DFT results

Compound  Space group  Case  Functional  Result
Ag2HgGeTeS3  P1, triclinic  gap: own, wavelength: 2000, thickness: 500  r²SCAN  theoretical height of the onset of absorption above the band gap 0.09 eV; theoretical Kane energy of the transition across the least direct gap 2.21 eV; refractive index at 2000 nm 2.83; birefringence at 2000 nm 0.185
wolframite-type ScNbO4  -  -  Boltzmann equation in r2SCAN  share of the lattice thermal conductivity that is tunnelling between modes at 300 K by the Boltzmann equation in r2SCAN 6.00 %; ratio of the best direction's lattice thermal conductivity to the worst's at 300 K by the Boltzmann equation in r2SCAN 1.84; lattice thermal conductivity in its worst direction at 300 K by the Boltzmann equation in r2SCAN 5.70 W/(m K); mean width of the phonons, as a share of their frequency, at 300 K by the Boltzmann equation in r2SCAN 1.90 %; mean lattice thermal conductivity at 300 K by the Boltzmann equation in r2SCAN 8.33 W/(m K); mean lattice thermal conductivity in r2SCAN at 300 K in grains of 20 nm 4.23 W/(m K)
AgTe3  Im-3m  -  r2SCAN+rVV10  bulk modulus 60 GPa
BaAg3Al5(0 0 1)  Cmcm, orthorhombic  -  PBEsol  work function 2.9 eV